Computed values

DFT-HSE06 predicts that TiNbC (P-3m1) (4 + 4 superlattice) has a formation energy of -0.70 eV per atom.
DFT-r2SCAN gives Ag5Pd5Sn2 (Pmma) (2 + 2 superlattice) a formation energy of -0.20 eV per atom.
DFT-r2SCAN predicts that TiCoSi (Pnma) has a formation energy of -0.77 eV per atom.
DFT-r2SCAN predicts that cubic antiperovskite Ba3SnO has a formation energy of -1.64 eV per atom.
DFT-r2SCAN gives GdRuPd (Imma) (remark: doubtful: it includes the strain energy of another functional's geometry) a formation energy of -0.48 eV per atom.
DFT-r2SCAN gives Co2C (Pnnm) (remark: doubtful: it includes the strain energy of another functional's geometry) a formation energy of 0.21 eV per atom. In the lab, it shows a formation enthalpy of 0.058 eV/atom (298 K).
DFT-PBEsol gives BaMg2AuZn (I4mm) a formation energy of -0.37 eV per atom.
DFT-r2SCAN predicts that CdHgC2N4 (R-3m) (1 + 1 superlattice) has a formation energy of 0.21 eV per atom.
MACE-MPA-0 (machine-learned potential) predicts that K2TiCl5 (P4/mmm) has a formation energy of -1.91 eV per atom.
DFT-PBEsol predicts that magnesium metastannate (Cmcm) has a formation energy of -2.03 eV per atom.
SCAN+rVV10 gives PdAgAuSe (C2/m) (2 + 2 superlattice) (remark: doubtful: it includes the strain energy of another functional's geometry) a formation energy of -0.05 eV per atom.
DFT-PBEsol predicts that BaLu2O2 (I4/mmm) has a formation energy of -2.31 eV per atom.